Relaxed structures from a DFT study of In on Si's site near the interface of amorphous SiO2 on amorphous InGaZnO4

They can include metastable forms and reference structures, such as a clean host or a free molecule. Learned potentials proposed many of the starting structures, and made any amorphous part.

A periodic cell (Ga20In21O150Si34Zn20, charge +3), relaxed in r2SCAN:
245
Lattice="11 0 0 0 11 0 0 0 26.3236" pbc="T T T"
Si 9.315 10.063 0.132
O 7.629 9.92 0.245
O 6.708 1.846 0.303
O 4.633 10.252 0.315
O 4.648 3.723 0.541
O 1.636 7.419 0.525
O 9.757 0.511 0.585
Zn 8.829 2.109 0.581
Zn 0.539 5.765 0.592
Ga 6.264 0.119 0.706
O 2.146 2.481 0.713
O 1.957 10.358 0.797
In 5.435 5.754 0.919
O 6.74 7.373 1.146
O 10.047 8.97 1.119
O 9.644 5.895 1.174
Ga 0.956 8.755 1.835
Zn 3.02 3.86 1.943
In 8.712 7.527 1.93
In 1.825 0.998 2.163
O 9.059 3.196 2.168
O 1.121 4.719 2.216
Zn 4.572 9.463 2.514
O 6.084 10.875 2.505
O 4.319 5.423 2.666
Ga 10.699 3.641 2.843
O 2.722 8.492 2.807
O 0.001 7.518 3.084
O 6.044 2.895 3.161
O 0.716 10.266 3.165
O 3.481 10.979 3.265
O 0.472 2.058 3.368
O 3.187 2.575 3.44
Zn 7.876 2.471 3.47
Zn 3.707 7.039 3.688
O 8.21 8.595 3.667
Ga 5.57 4.552 3.781
Zn 7.393 10.31 3.846
In 5.015 1.257 3.942
O 7.03 5.679 3.907
Zn 0.842 5.936 3.856
Ga 2.263 9.863 4.12
O 5.169 8.307 4.159
O 8.557 0.836 4.278
O 10.368 4.561 4.479
In 10.661 0.625 4.671
Zn 6.858 7.469 4.807
In 10.016 8.227 4.784
O 2.448 6.208 4.923
Ga 2.562 2.258 5.144
In 8.421 4.971 5.337
O 6.148 10.943 5.257
O 1.78 0.605 5.407
O 4.797 4.646 5.452
O 7.299 3.186 5.61
O 2.722 9.061 5.685
O 8.622 6.997 5.833
O 10.637 9.866 5.809
O 4.282 1.949 5.915
Zn 5.002 9.373 5.882
O 0.235 7.034 6.106
O 1.863 3.608 6.238
Ga 3.161 5.002 6.247
O 10.11 1.885 6.328
Zn 10.873 3.688 6.286
In 7.909 1.255 6.377
Ga 1.96 7.555 6.451
Ga 5.635 3.512 6.709
O 6.201 7.981 6.823
In 2.01 10.524 7.233
O 9.433 4.79 7.265
O 3.195 6.474 7.386
Ga 10.016 6.639 7.479
O 4.294 10.18 7.544
O 8.154 10.495 7.458
Ga 4.527 1.001 7.626
O 6.146 1.861 7.657
O 6.497 4.9 7.748
Zn 10.021 9.843 7.653
O 3.975 3.955 7.886
Ga 7.504 8.802 7.853
Zn 5.324 6.628 7.998
O 1.609 8.647 8.153
O 2.784 1.278 8.261
Zn 10.375 1.696 8.32
O 9.211 8.12 8.281
O 0.326 0.021 8.463
O 8.495 2.233 8.492
Ga 2.421 3.068 8.48
Ga 7.953 4.049 8.591
O 0.405 6.145 8.726
O 0.581 3.251 8.755
In 2.275 6.991 9.358
O 4.373 7.656 9.437
Ga 6.851 1.47 9.457
Ga 10.791 4.686 9.637
O 6.841 9.076 9.569
O 5.076 0.71 9.739
In 4.779 9.633 9.717
Zn 4.923 4.249 9.768
O 8.956 4.956 9.872
Zn 0.931 9.659 9.942
O 6.638 3.268 10.042
O 3.2 3.093 10.262
O 6.218 5.977 10.531
O 3.426 5.64 10.552
O 2.834 10.128 10.709
O 10.256 10.291 10.74
In 3.158 1.146 10.873
In 8.346 9.52 10.895
O 7.671 0.703 10.968
Ga 7.94 5.893 11.137
O 1.373 8.034 11.073
Ga 4.756 6.821 11.221
O 0.54 4.98 11.305
O 9.763 2.557 11.382
Zn 2.41 4.298 11.54
O 8.942 7.359 11.626
Ga 10.483 0.881 11.661
O 1.227 1.474 11.815
In 7.737 2.698 11.874
O 4.769 8.574 11.984
In 0.165 6.902 12.338
Zn 10.652 3.823 12.608
O 7.763 4.713 12.558
In 2.694 8.968 12.669
O 5.735 2.702 12.832
O 7.538 9.463 12.845
O 3.607 1.167 13.007
O 4.53 5.895 13.028
O 9.907 0.046 13.298
O 2.46 4.265 13.444
O 2.164 6.972 13.456
Ga 5.752 9.176 13.516
Zn 7.896 0.232 13.597
O 10.295 5.494 13.631
Zn 8.513 7.88 13.551
O 10.413 8.403 13.645
Si 5.023 1.518 13.713
In 6.024 4.588 13.667
O 1.344 10.243 13.74
O 5.908 0.166 13.757
In 1.675 1.532 13.873
Si 3.094 5.695 13.867
O 8.194 2.098 14.002
O 10.828 2.616 14.086
Si 10.788 9.903 14.095
O 6.611 7.665 14.367
O 4.083 9.202 14.468
Si 9.454 2.524 14.961
O 4.748 2.23 15.165
Si 9.81 5.449 15.172
O 3.577 5.619 15.443
O 8.661 6.622 15.356
O 9.146 4.02 15.518
O 6.385 5.216 15.524
Si 7.022 6.678 15.606
O 10.334 10.043 15.65
O 1.848 1.743 15.837
O 0.059 5.756 16.124
Si 4.023 9.538 16.069
O 9.635 1.51 16.198
O 5.367 10.381 16.415
O 2.666 10.296 16.467
O 7.895 10.622 16.579
Si 9.485 10.97 16.672
Si 4.838 2.237 16.787
Si 2.336 0.8 17.019
Si 3.617 5.111 16.959
O 6.668 7.328 17.035
O 4.148 8.213 16.981
O 6.298 1.69 17.233
Si 6.518 0.066 17.32
O 4.519 3.763 17.308
O 2.127 4.931 17.507
O 3.762 1.356 17.577
Si 0.608 5.53 17.618
Si 5.287 7.491 17.858
O 4.54 6.02 18.037
O 9.978 10.732 18.178
O 1.338 0.809 18.263
O 0.647 6.974 18.326
O 10.636 4.538 18.433
O 6.44 10.619 18.867
Si 10.944 0.702 19.057
O 10.129 2.086 19.171
O 5.727 8.133 19.254
Si 10.408 3.569 19.714
In 4.825 4.525 19.678
Si 1.029 7.381 19.837
O 2.581 7.879 19.822
Si 5.795 9.612 19.96
O 2.985 4.765 20.293
O 4.244 9.904 20.308
O 0.112 8.591 20.38
O 0.273 0.169 20.531
O 5.506 2.715 20.598
O 0.733 3.512 20.624
O 9.154 4.067 20.637
O 0.812 6.123 20.826
O 5.759 5.767 20.929
Si 3.296 8.768 20.981
Si 1.643 4.751 21.118
Si 0.59 9.814 21.336
O 6.592 9.647 21.355
O 2.14 9.588 21.751
O 5.067 3.038 21.863
O 4.112 7.736 21.934
Si 8.869 3.992 22.225
Si 5.101 6.468 22.207
O 7.616 3.009 22.528
O 1.849 4.663 22.715
O 10.808 9.866 22.724
O 6.041 0.836 22.767
O 8.867 8.093 22.837
Si 6.715 10.357 22.826
O 8.516 5.441 22.878
Si 6.216 2.397 22.984
O 10.189 3.47 22.994
O 6.376 7.05 23.034
O 8.3 10.642 23.046
O 4.358 5.408 23.221
Si 7.947 6.876 23.336
Si 9.412 9.529 23.395
Si 2.926 4.971 23.855
O 6.07 9.575 24.064
O 5.74 2.891 24.438
Si 10.596 3.401 24.561
O 2.989 3.599 24.745
O 2.441 6.261 24.734
O 0.739 2.285 24.797
O 7.956 6.923 24.974
O 9.667 9.523 24.98
O 2.868 9.025 25.096
O 2.988 0.844 25.173
O 10.932 4.868 25.228
O 9.159 3.104 25.313
Si 2.246 2.304 25.414
In 6.34 8.316 25.613
Si 2.826 7.503 25.698
In 8.791 5.173 25.799
Si 5.934 3.182 26.033
Si 3.103 10.401 25.95
O 4.397 7.239 26.156
O 6.879 4.51 26.25

A periodic cell (Ga20In21O150Si34Zn20, charge +2, net moment 1 μB), relaxed in r2SCAN:
245
Lattice="11 0 0 0 11 0 0 0 26.3236" pbc="T T T"
Si 9.339 10.064 0.121
O 7.648 9.942 0.236
O 6.729 1.856 0.315
O 4.681 10.262 0.267
O 9.797 0.523 0.496
O 4.658 3.734 0.547
O 1.647 7.426 0.514
Zn 8.869 2.116 0.567
Zn 0.551 5.773 0.606
Ga 6.284 0.134 0.731
O 2.169 2.489 0.716
O 2.001 10.375 0.798
In 5.462 5.768 0.96
O 10.066 8.992 1.128
O 9.659 5.931 1.15
O 6.772 7.383 1.168
Ga 0.97 8.759 1.852
Zn 3.024 3.876 1.964
In 8.751 7.542 1.962
O 9.083 3.212 2.139
In 1.856 1.004 2.177
O 1.128 4.729 2.223
O 6.097 10.869 2.515
Zn 4.604 9.45 2.58
O 4.329 5.415 2.68
Ga 10.71 3.64 2.847
O 2.712 8.49 2.811
O 10.986 7.52 3.09
O 6.056 2.889 3.165
O 0.729 10.279 3.156
O 3.501 10.974 3.278
O 0.491 2.063 3.371
Zn 7.895 2.458 3.421
O 3.198 2.571 3.439
Zn 3.703 7.039 3.702
O 8.213 8.589 3.691
Ga 5.583 4.541 3.799
O 7.041 5.671 3.901
Zn 0.828 5.941 3.884
Zn 7.411 10.315 3.871
In 5.032 1.255 3.969
Ga 2.265 9.869 4.128
O 5.162 8.297 4.157
O 8.577 0.849 4.255
O 10.368 4.559 4.479
In 10.661 0.635 4.68
Zn 6.852 7.46 4.808
In 10.011 8.224 4.81
O 2.45 6.2 4.924
Ga 2.561 2.261 5.142
In 8.422 4.962 5.34
O 6.16 10.963 5.279
O 1.785 0.609 5.406
O 4.801 4.651 5.461
O 7.282 3.196 5.639
O 2.72 9.062 5.686
O 10.652 9.867 5.807
O 4.277 1.961 5.922
O 8.638 6.978 5.862
Zn 5.021 9.384 5.888
O 0.246 7.018 6.104
O 1.857 3.612 6.228
Ga 3.158 5.001 6.248
O 10.093 1.891 6.325
Zn 10.868 3.678 6.297
In 7.895 1.251 6.363
Ga 1.961 7.564 6.461
Ga 5.632 3.515 6.726
O 6.199 7.98 6.823
In 2.011 10.526 7.235
O 9.424 4.773 7.278
O 3.2 6.474 7.387
O 8.166 10.485 7.435
Ga 10.002 6.637 7.467
Ga 4.524 1.005 7.623
O 4.272 10.189 7.56
O 6.138 1.864 7.681
Zn 10.033 9.848 7.659
O 6.478 4.899 7.782
Ga 7.509 8.798 7.834
O 3.961 3.961 7.886
Zn 5.302 6.645 7.984
O 1.609 8.634 8.14
O 2.79 1.287 8.274
Zn 10.372 1.686 8.316
O 9.211 8.121 8.292
O 0.344 0.022 8.454
O 8.483 2.214 8.52
Ga 2.417 3.07 8.489
Ga 7.956 4.038 8.585
O 0.389 6.144 8.724
O 0.58 3.253 8.753
In 2.26 6.993 9.357
O 4.362 7.672 9.436
Ga 6.849 1.472 9.494
O 6.833 9.094 9.546
Ga 10.785 4.683 9.637
In 4.769 9.648 9.696
O 5.084 0.716 9.773
Zn 4.926 4.267 9.751
O 8.946 4.946 9.881
Zn 0.935 9.679 9.938
O 6.631 3.278 10.056
O 3.203 3.101 10.267
O 3.43 5.649 10.545
O 6.214 5.996 10.537
O 2.835 10.136 10.717
O 10.241 10.294 10.729
In 3.159 1.153 10.868
In 8.353 9.504 10.853
O 7.676 0.721 11.037
Ga 7.937 5.91 11.122
O 1.372 8.037 11.074
Ga 4.747 6.843 11.203
O 0.552 4.997 11.294
O 9.779 2.587 11.369
Zn 2.416 4.31 11.534
Ga 10.462 0.893 11.623
O 8.95 7.365 11.607
O 1.219 1.459 11.806
In 7.762 2.761 11.856
O 4.752 8.579 11.992
In 0.15 6.907 12.317
Zn 10.699 3.819 12.607
O 7.752 4.761 12.57
In 2.679 8.975 12.649
O 5.732 2.724 12.829
O 7.511 9.448 12.795
O 3.596 1.194 13.016
O 4.514 5.922 13.03
O 9.905 0.065 13.279
Zn 7.87 0.277 13.378
O 2.446 4.287 13.439
O 2.144 6.996 13.47
Zn 8.498 7.895 13.528
Ga 5.744 9.195 13.502
In 6.004 4.611 13.649
O 10.289 5.497 13.62
O 10.393 8.409 13.63
O 5.901 0.181 13.741
Si 5.022 1.538 13.704
O 1.331 10.238 13.752
In 1.65 1.502 13.862
Si 3.074 5.718 13.854
O 8.191 2.104 13.966
O 10.835 2.617 14.102
Si 10.763 9.911 14.074
O 6.613 7.695 14.384
O 4.077 9.233 14.469
Si 9.44 2.515 14.937
O 4.764 2.251 15.168
Si 9.793 5.434 15.151
O 3.554 5.633 15.437
O 8.657 6.614 15.36
O 9.121 4.01 15.498
O 6.359 5.234 15.516
Si 7.021 6.686 15.601
O 10.305 10.04 15.631
O 1.874 1.76 15.824
O 0.047 5.711 16.115
Si 4.024 9.571 16.062
O 9.606 1.51 16.19
O 5.356 10.431 16.414
O 2.668 10.316 16.491
O 7.887 10.614 16.639
Si 9.474 10.969 16.66
Si 4.846 2.254 16.782
Si 3.599 5.135 16.945
Si 2.342 0.83 17.018
O 6.677 7.32 17.044
O 4.167 8.246 16.974
Si 6.509 0.089 17.334
O 6.301 1.719 17.257
O 4.524 3.788 17.325
O 2.122 4.931 17.52
O 3.765 1.391 17.587
Si 0.586 5.497 17.608
Si 5.292 7.506 17.848
O 4.51 6.051 18.02
O 10.014 10.717 18.153
O 1.346 0.863 18.265
O 0.591 6.946 18.311
O 10.639 4.489 18.434
O 6.393 10.647 18.882
Si 10.956 0.685 19.05
O 10.107 2.047 19.206
O 5.728 8.137 19.252
In 4.802 4.49 19.578
Si 10.404 3.536 19.726
Si 1.007 7.351 19.811
O 2.551 7.873 19.761
Si 5.773 9.615 19.96
O 3.008 4.644 20.319
O 4.217 9.884 20.308
O 0.084 8.538 20.391
O 0.305 0.116 20.507
O 5.55 2.681 20.641
O 0.726 3.473 20.638
O 9.155 4.054 20.643
O 0.847 6.079 20.79
O 5.757 5.669 20.86
Si 3.278 8.72 20.945
Si 1.655 4.703 21.12
O 6.578 9.665 21.347
Si 0.581 9.766 21.332
O 4.102 7.654 21.846
O 2.126 9.509 21.751
O 5.133 3.02 21.857
Si 5.111 6.404 22.132
Si 8.893 3.977 22.237
O 7.653 2.966 22.534
O 1.855 4.667 22.718
O 10.797 9.854 22.715
O 6.045 0.814 22.821
O 8.879 8.059 22.827
Si 6.713 10.324 22.837
O 8.517 5.416 22.889
O 6.392 7.028 22.895
Si 6.273 2.363 23.043
O 10.223 3.473 22.99
O 8.296 10.608 23.056
O 4.38 5.37 23.18
Si 7.927 6.859 23.312
Si 9.411 9.492 23.399
Si 2.95 4.971 23.849
O 6.068 9.498 24.037
O 5.778 2.911 24.458
Si 10.615 3.423 24.567
O 3.013 3.599 24.735
O 2.493 6.273 24.717
O 0.756 2.304 24.804
O 7.879 6.904 24.945
O 9.666 9.462 24.98
O 2.894 9.031 25.095
O 3.006 0.854 25.162
O 10.953 4.888 25.224
O 9.165 3.133 25.293
Si 2.264 2.311 25.42
Si 2.848 7.51 25.704
In 6.336 8.344 25.668
In 8.799 5.197 25.799
Si 3.136 10.411 25.947
Si 5.955 3.197 26.068
O 4.413 7.244 26.184
O 6.899 4.519 26.285

A periodic cell (Ga20In21O150Si34Zn20, charge +1), relaxed in r2SCAN:
245
Lattice="11 0 0 0 11 0 0 0 26.3236" pbc="T T T"
O 6.938 4.529 0.104
Si 9.356 10.082 0.124
O 7.666 9.971 0.233
O 4.716 10.278 0.206
O 6.745 1.881 0.412
O 9.824 0.543 0.483
O 1.63 7.439 0.511
Zn 8.865 2.123 0.587
O 4.666 3.764 0.592
Zn 0.537 5.768 0.571
Ga 6.294 0.149 0.736
O 2.175 2.498 0.703
O 2.042 10.389 0.798
In 5.468 5.798 0.99
O 9.65 5.966 1.089
O 6.751 7.438 1.196
O 10.068 9.02 1.155
In 8.748 7.553 1.946
Ga 0.971 8.754 1.858
Zn 3.04 3.877 1.953
In 1.877 1.009 2.169
O 9.095 3.213 2.165
O 1.125 4.731 2.203
O 6.087 10.836 2.515
Zn 4.615 9.431 2.613
O 4.328 5.427 2.704
O 2.724 8.486 2.816
Ga 10.726 3.632 2.851
O 10.992 7.512 3.089
O 0.74 10.276 3.15
O 6.049 2.874 3.181
O 3.509 10.969 3.29
O 0.507 2.055 3.371
Zn 7.894 2.466 3.433
O 3.197 2.569 3.439
Zn 3.701 7.036 3.728
O 8.215 8.578 3.689
Ga 5.58 4.532 3.802
O 7.04 5.658 3.905
Zn 0.836 5.934 3.874
Zn 7.419 10.305 3.865
In 5.038 1.241 3.986
Ga 2.268 9.869 4.133
O 8.581 0.841 4.245
O 5.166 8.283 4.192
O 10.384 4.553 4.484
In 10.664 0.627 4.67
Zn 6.859 7.447 4.822
In 10.01 8.21 4.807
O 2.445 6.184 4.932
Ga 2.563 2.248 5.144
In 8.43 4.95 5.338
O 6.176 10.948 5.283
O 1.782 0.596 5.409
O 4.799 4.63 5.465
O 7.293 3.183 5.628
O 2.707 9.047 5.686
O 10.63 9.863 5.799
O 4.27 1.938 5.931
O 8.635 6.966 5.855
Zn 5.034 9.376 5.912
O 0.242 7.011 6.104
O 1.864 3.597 6.241
O 10.101 1.879 6.319
Zn 10.873 3.67 6.307
Ga 3.163 4.991 6.258
In 7.905 1.238 6.359
Ga 1.955 7.55 6.471
Ga 5.64 3.504 6.727
O 6.207 7.972 6.848
In 2.014 10.512 7.241
O 9.43 4.766 7.273
O 3.197 6.462 7.393
Ga 10.005 6.624 7.47
O 8.161 10.486 7.462
O 4.261 10.179 7.562
Ga 4.521 0.996 7.655
O 6.143 1.853 7.661
Zn 10.03 9.838 7.657
O 6.496 4.896 7.761
O 3.972 3.947 7.894
Ga 7.512 8.793 7.862
Zn 5.323 6.63 8.017
O 1.6 8.62 8.137
O 2.775 1.285 8.283
Zn 10.371 1.675 8.317
O 9.217 8.11 8.285
O 0.341 0.01 8.453
O 8.487 2.215 8.502
Ga 2.411 3.075 8.486
Ga 7.953 4.033 8.593
O 0.571 3.248 8.749
O 0.397 6.13 8.72
In 2.261 6.988 9.367
O 4.359 7.66 9.441
Ga 6.854 1.461 9.466
Ga 10.786 4.678 9.645
O 6.834 9.075 9.572
O 5.07 0.713 9.731
In 4.772 9.634 9.721
Zn 4.912 4.245 9.774
O 8.948 4.951 9.874
Zn 0.914 9.664 9.945
O 6.627 3.266 10.037
O 3.179 3.102 10.272
O 3.426 5.635 10.548
O 6.21 5.987 10.526
O 2.825 10.119 10.7
O 10.23 10.296 10.737
In 3.108 1.141 10.827
In 8.337 9.518 10.897
O 7.657 0.698 10.991
Ga 7.93 5.888 11.136
O 1.358 8.032 11.064
Ga 4.742 6.822 11.221
O 0.548 4.984 11.302
O 9.746 2.572 11.369
Ga 10.448 0.889 11.644
Zn 2.42 4.312 11.572
O 8.94 7.345 11.625
O 1.197 1.468 11.806
In 7.728 2.704 11.867
O 4.755 8.575 11.979
In 0.154 6.903 12.329
Zn 10.652 3.822 12.6
O 7.729 4.714 12.557
In 2.68 8.976 12.662
O 5.707 2.691 12.793
O 7.54 9.429 12.843
O 3.572 1.14 12.944
O 4.511 5.917 13.03
O 9.896 0.056 13.297
O 2.139 6.994 13.434
Zn 7.878 0.231 13.523
O 2.466 4.294 13.474
Ga 5.736 9.164 13.51
O 5.891 0.134 13.639
Si 4.997 1.476 13.636
O 10.278 5.498 13.625
Zn 8.502 7.86 13.555
O 10.403 8.408 13.641
In 5.976 4.573 13.651
O 1.33 10.247 13.74
In 1.662 1.52 13.865
Si 3.078 5.739 13.901
O 8.177 2.089 13.994
O 10.819 2.615 14.082
Si 10.772 9.909 14.087
O 6.57 7.675 14.38
O 4.064 9.2 14.473
Si 9.442 2.524 14.944
O 4.713 2.1 15.097
Si 9.772 5.455 15.156
O 8.626 6.631 15.327
O 9.127 4.019 15.502
O 6.386 5.205 15.486
O 3.52 5.757 15.466
Si 6.983 6.676 15.604
O 10.325 10.048 15.647
O 1.804 1.733 15.835
O 10.987 5.789 16.139
Si 4.034 9.562 16.072
O 9.631 1.525 16.195
O 5.374 10.443 16.332
O 2.674 10.32 16.473
O 7.892 10.646 16.578
Si 4.812 2.272 16.707
Si 9.48 10.985 16.661
Si 2.342 0.825 17.021
O 4.49 3.8 16.999
Si 3.61 5.151 16.98
O 6.658 7.3 17.047
O 4.197 8.302 17.047
O 6.282 1.736 17.185
Si 6.499 0.114 17.273
O 2.079 4.974 17.46
O 3.765 1.398 17.562
Si 0.578 5.54 17.61
Si 5.277 7.446 17.896
O 4.49 6.042 18.027
O 9.984 10.746 18.169
O 1.348 0.818 18.279
O 0.563 6.972 18.357
O 10.604 4.554 18.453
O 6.403 10.662 18.82
Si 10.945 0.717 19.051
O 10.112 2.094 19.165
O 5.769 8.143 19.272
O 3.11 3.518 19.508
Si 10.334 3.581 19.713
Si 0.981 7.425 19.835
O 2.53 7.902 19.791
Si 5.786 9.644 19.92
O 2.811 4.859 20.145
O 4.218 9.923 20.222
In 4.857 3.894 20.426
O 0.078 8.643 20.375
O 0.245 0.205 20.544
O 9.08 4.051 20.648
O 0.628 3.554 20.681
O 5.574 5.694 20.78
O 0.781 6.21 20.903
Si 3.284 8.797 20.917
Si 1.504 4.793 21.158
O 6.553 9.792 21.325
Si 0.586 9.85 21.339
O 2.146 9.623 21.709
O 4.11 7.762 21.857
O 4.925 2.8 22.063
Si 5.106 6.494 22.086
Si 8.809 3.931 22.249
O 7.536 2.984 22.497
O 1.926 4.677 22.692
O 6.477 7.069 22.697
O 10.847 9.858 22.751
O 8.518 5.38 22.95
O 8.99 7.992 22.871
Si 6.731 10.336 22.863
Si 6.111 2.402 23.048
O 10.162 3.422 22.983
O 8.335 10.536 23.039
O 6.121 0.801 23.099
O 4.399 5.484 23.188
Si 7.936 6.853 23.289
Si 9.458 9.457 23.415
Si 2.993 5.005 23.855
O 6.104 9.379 23.978
O 5.84 2.98 24.548
Si 10.597 3.418 24.551
O 3.03 3.64 24.747
O 2.481 6.29 24.72
O 0.772 2.333 24.78
O 7.77 6.884 24.918
O 9.696 9.444 25.002
O 3.01 0.874 25.147
O 2.894 9.043 25.091
O 10.939 4.901 25.174
O 9.169 3.136 25.317
Si 2.277 2.336 25.404
In 8.775 5.208 25.745
Si 2.84 7.526 25.709
In 6.314 8.379 25.689
Si 3.155 10.431 25.926
Si 5.981 3.222 26.13
O 4.395 7.255 26.209

A periodic cell (Ga20In21O150Si34Zn20, charge +1), relaxed in r2SCAN:
245
Lattice="11 0 0 0 11 0 0 0 26.3236" pbc="T T T"
O 4.689 10.227 0.143
Si 9.372 10.108 0.197
O 6.713 1.846 0.252
O 7.689 9.903 0.277
O 4.628 3.667 0.547
O 1.547 7.495 0.477
Zn 8.811 2.037 0.552
Ga 6.294 0.117 0.662
O 2.076 2.513 0.743
O 9.787 0.506 0.809
In 5.293 5.749 0.794
Zn 0.462 5.883 0.778
O 2.02 10.417 0.792
O 6.502 7.459 0.992
O 10.062 8.937 1.112
O 9.579 5.968 1.451
In 8.47 7.655 1.694
Ga 0.969 8.767 1.851
Zn 2.972 3.873 1.968
O 9.045 3.272 2.06
In 1.832 1.016 2.187
O 1.109 4.734 2.273
O 6.059 10.854 2.45
O 4.287 5.42 2.615
Zn 4.615 9.439 2.586
O 2.789 8.507 2.75
Ga 10.67 3.647 2.832
O 6.028 2.875 3.135
O 0.203 7.549 3.131
O 0.742 10.284 3.127
O 3.495 10.979 3.286
O 0.439 2.067 3.358
Zn 7.875 2.477 3.354
O 3.16 2.566 3.441
O 8.165 8.579 3.551
Ga 5.539 4.54 3.729
Zn 3.689 7.031 3.68
Zn 7.414 10.323 3.796
O 6.994 5.655 3.853
Zn 0.824 5.906 3.944
In 5.021 1.251 3.956
Ga 2.27 9.842 4.094
O 8.548 0.874 4.191
O 5.16 8.28 4.174
O 10.338 4.528 4.483
In 10.628 0.619 4.639
In 9.976 8.177 4.663
Zn 6.852 7.45 4.758
O 2.474 6.181 4.932
Ga 2.535 2.232 5.144
O 6.179 10.947 5.235
In 8.388 4.954 5.284
O 1.734 0.589 5.399
O 4.779 4.602 5.413
O 7.269 3.183 5.612
O 2.675 9.039 5.66
O 10.489 9.84 5.71
O 8.607 6.978 5.761
O 4.248 1.913 5.907
Zn 5.046 9.373 5.88
O 0.222 7.002 6.043
O 1.836 3.59 6.233
Ga 3.164 4.974 6.247
In 7.875 1.225 6.318
O 10.059 1.854 6.305
Zn 10.829 3.644 6.292
Ga 1.941 7.529 6.434
Ga 5.629 3.498 6.688
O 6.193 7.97 6.839
O 9.383 4.779 7.237
In 2.007 10.494 7.216
O 3.196 6.455 7.383
Ga 9.993 6.625 7.409
O 4.261 10.165 7.528
O 8.113 10.507 7.494
Ga 4.512 0.986 7.628
O 6.127 1.854 7.638
Zn 9.993 9.826 7.582
O 6.445 4.886 7.768
O 3.946 3.928 7.852
Ga 7.492 8.792 7.852
Zn 5.287 6.637 7.983
O 1.59 8.6 8.104
O 9.198 8.097 8.23
O 2.76 1.257 8.252
Zn 10.34 1.642 8.298
Ga 2.383 3.047 8.435
O 0.312 10.973 8.408
O 8.471 2.219 8.495
Ga 7.931 4.033 8.563
O 0.542 3.223 8.714
O 0.383 6.114 8.666
In 2.247 6.968 9.34
Ga 6.851 1.457 9.44
O 4.349 7.649 9.45
Ga 10.761 4.667 9.593
O 6.819 9.041 9.573
O 5.067 0.697 9.703
Zn 4.91 4.236 9.727
In 4.76 9.623 9.679
O 8.929 4.929 9.856
Zn 0.894 9.638 9.905
O 6.614 3.252 10.038
O 3.171 3.066 10.215
O 3.427 5.612 10.514
O 6.203 5.969 10.553
O 2.823 10.092 10.673
O 10.219 10.273 10.717
In 3.119 1.115 10.808
In 8.311 9.534 10.887
O 7.642 0.688 10.977
O 1.341 8.01 11.032
Ga 7.927 5.861 11.129
O 0.531 4.965 11.245
Ga 4.73 6.805 11.219
O 9.771 2.541 11.379
Zn 2.397 4.276 11.483
Ga 10.458 0.853 11.638
O 8.945 7.312 11.615
O 1.213 1.412 11.798
In 7.752 2.687 11.853
O 4.724 8.541 12.033
In 0.129 6.87 12.285
Zn 10.749 3.765 12.594
O 7.755 4.693 12.565
In 2.664 8.925 12.641
O 5.739 2.651 12.818
O 7.506 9.409 12.834
O 3.601 1.095 12.931
O 4.491 5.851 13.019
O 9.903 0.008 13.286
O 2.418 4.218 13.38
O 2.131 6.939 13.379
Zn 7.882 0.206 13.54
Zn 8.49 7.856 13.52
In 5.989 4.546 13.638
O 10.402 8.362 13.621
Ga 5.706 9.152 13.563
O 5.899 0.116 13.736
Si 5.001 1.456 13.662
O 10.453 5.427 13.664
O 1.335 10.173 13.739
Si 3.032 5.655 13.824
In 1.687 1.425 13.855
O 8.224 2.064 13.979
O 10.881 2.554 14.085
Si 10.769 9.856 14.08
O 6.54 7.709 14.466
O 4.075 9.16 14.584
Si 9.492 2.484 14.931
O 4.655 2.128 15.099
Si 9.819 5.428 15.142
O 8.611 6.545 15.115
O 3.389 5.601 15.412
O 9.202 3.982 15.496
O 6.329 5.201 15.487
Si 7.023 6.63 15.576
O 10.294 9.989 15.631
O 1.787 1.39 15.833
O 9.661 1.488 16.183
Si 4.139 9.43 16.196
O 10.83 5.924 16.28
O 5.404 10.411 16.46
O 7.901 10.65 16.63
Si 4.793 2.247 16.716
Si 9.497 10.955 16.66
O 2.772 10.078 16.758
Si 3.332 4.919 16.873
Si 2.375 0.637 17.098
O 6.288 1.766 17.138
O 4.436 3.772 17.075
O 6.983 7.168 17.097
O 4.528 8.119 17.074
O 1.812 4.538 17.237
Si 6.53 0.161 17.337
O 3.766 1.345 17.554
Si 0.529 5.455 17.652
Si 5.683 7.481 17.992
O 3.666 5.994 18.096
O 10.023 10.713 18.153
O 1.389 0.76 18.361
O 1.012 6.805 18.403
O 5.069 5.975 18.501
O 10.509 4.601 18.558
O 6.454 10.841 18.921
Si 10.945 0.689 19.067
O 10.115 2.074 19.156
O 6.188 8.296 19.26
Si 10.334 3.545 19.777
Si 1.276 7.26 19.93
Si 5.98 9.728 20.004
O 2.948 4.487 20.164
O 2.827 7.707 20.188
O 0.35 8.525 20.323
O 4.402 9.824 20.346
In 4.875 4.72 20.473
O 0.162 0.118 20.551
O 0.661 3.429 20.679
O 9.103 4.036 20.719
O 0.907 6.026 20.901
Si 1.677 4.601 21.106
Si 3.43 8.845 21.187
O 5.811 6.279 21.306
Si 0.644 9.785 21.307
O 6.766 9.796 21.395
O 5.241 3.217 21.719
O 2.215 9.761 21.713
Si 8.852 4.15 22.319
O 4.2 8.082 22.418
O 6.141 1.018 22.657
O 1.995 4.519 22.681
O 8.418 5.659 22.747
Si 5.149 6.777 22.657
O 10.858 9.699 22.69
O 7.682 3.155 22.759
Si 6.857 10.598 22.827
Si 6.159 2.612 22.864
O 8.456 10.843 23.049
O 10.226 3.791 23.101
O 8.728 8.258 23.068
O 4.321 5.573 23.396
Si 9.464 9.654 23.456
Si 8.057 6.927 23.653
O 6.377 7.136 23.714
Si 2.863 5.051 23.904
O 6.199 9.862 24.088
O 5.647 2.921 24.403
Si 10.607 3.475 24.643
O 2.212 6.394 24.578
O 0.75 2.33 24.754
O 2.918 3.763 24.897
O 2.789 9.11 25.037
O 9.823 9.787 25.013
O 3.005 0.941 25.184
O 8.395 6.818 25.213
O 9.169 3.065 25.325
Si 2.223 2.383 25.45
O 10.956 4.821 25.501
In 6.029 8.476 25.529
Si 2.665 7.572 25.599
Si 3.105 10.467 25.907
Si 5.895 3.171 25.975
O 4.221 7.216 26.022
In 8.818 5.011 26.147
O 6.813 4.526 26.215
